Simulation summary

hydroxylated α-Al2O3(0001) termination with 15.3 μ-OH/nm², N atom (in C6H16HfN2; bonded to 2 C and Hf; accepting an H bond from O; one of 2 alike) of the adsorbed product of the step O-H* + O-Hf(NEtMe)3* → (O)2Hf(NEtMe)2* + HNEtMe (earlier: Hf(NEtMe)4 binds at O-H and loses NEtMe as HNEtMe), areal coverage of 0.73 per square nanometer
functional: r2SCAN on r2SCAN+rVV10 geometries
remark: the product may have lower forms
Bader charge of N (ground state): -1.31 e
Bader charge of N (with the core hole, counting its charge): -1.21 e
adsorbate's gain of Bader electrons with the core hole (which overstates the charge transfer): 0.20

reaction Co(CH3CH(CH2)NC(CH3)NCH(CH3)CH3)(iPr-amd)* → Co(iPr-amd)* + CH3CH(CH2)NC(CH3)NCH(CH3)CH3* on Al/Co-terminated CoAl(110), iPr-amd: N,N'-diisopropylacetamidinate
functional: r2SCAN+rVV10//rev-vdW-DF2
remark: this method puts whole depositions too far uphill; the energy of spin polarization is rev-vdW-DF2's; the program warned about an electronic state; the slab's lower magnetic state isn't used
reaction energy (each species adsorbed separately): -1.24 eV

CoSi (space group P213), F trapped at a vacancy of Co, F next to 1 Si, including the vacancy's formation, F taken from HF with release of H2, removed Co referred to the pure element
functional: DFT (r2SCAN)
remark: not checked against measurements
solution energy (without zero-point energy): 4.04 eV
solution energy (with zero-point energy): 3.98 eV

CH2OH* → CHOH* + H* on Al/Ni-terminated NiAl(110)
functional: harmonic transition-state theory on optB88-vdW//rev-vdW-DF2
remark: the same calculation in rev-vdW-DF2 missed its lab check on barriers
log10 of the forward rate constant in s⁻¹ (200 °C): 5.2
log10 of the forward rate constant in s⁻¹ (300 °C): 6.5
log10 of the forward rate constant in s⁻¹ (400 °C): 7.5
log10 of the backward rate constant in s⁻¹ (300 °C, per site at unit coverages): 8.8

adsorbed MoBr4 on Si-terminated Mo3Si(110)
functional: detailed balance with unit sticking on optB88-vdW//rev-vdW-DF2
remark: the same calculation in rev-vdW-DF2 missed its lab check on binding energies
log10 of the desorption rate constant in s⁻¹ (200 °C): -18.0
log10 of the desorption rate constant in s⁻¹ (300 °C): -11.7
log10 of the desorption rate constant in s⁻¹ (400 °C): -7.2

O in-diffusion at Al/Ir-terminated IrAl(110), most weakly bound O adatom at a coverage of 9.8 atoms/nm² (5 per cell), the rest remaining adsorbed, from its most stable surface site to its most stable subsurface site within 2.15 Å of the surface
functional: BEEF-vdW on rescaled rev-vdW-DF2 geometries
remark: not checked against measurements; the saddle leads to a state with another adatom moved
overall barrier (without zero-point energy): 1.90 eV

Mo (space group Im-3m), Hf on Mo's site at the coherent twin boundary on (112)
functional: RPBE on r2SCAN geometries
remark: not checked against measurements
segregation energy (on the site nearest the fault plane, negative if bound): -0.047 eV

Al(NMe2)3 adsorbed on bare TiN(100), adsorbed without dissociation, 0.86/nm²
functional: r2SCAN+rVV10
net Bader charge on the adsorbate: 0.05 e
work function change on adsorption: -0.18 eV